Calculated properties

With DFT-r2SCAN, we obtain for N substituting for O in calcite CaCO3 (R-3c) (1 in 24) a unit-cell parameter a of 5.011 Å, a c of 17.05 Å, an avg. dopant–NN distance of 1.310 Å and a per-atom volume change ΔV/V0 of 0.624 %. With PBE+D3(BJ), we obtain for a two-dimensional crystal of YBi₂SbS₆ (Cm, No. 8) (2-layer slab) a computed direct gap Eg,dir of 1.094 eV. With DFT-PBEsol, we obtain for a two-dimensional crystal of PtAsBr (P3m1, No. 156) (1L nanosheet) a computed electronic band gap of 1.58 eV. Calculations on a (001) slab of barium orthostannate (I4/mmm, No. 139) (13.4 Å slab) with MACE-MPA-0 (machine-learned potential) yield a specific surface energy of 0.52 J m-2.